DFT results

With LDA (VWN), we obtain for PtAu2 (I4/mmm, no. 139) a calculated electronic band gap of 0.00 eV.

With DFT-PBEsol, we obtain for hexagonal-diamond germanium (uniaxial strain ε = -2.25% along [11-20]) a calculated electronic band gap of 0.00 eV.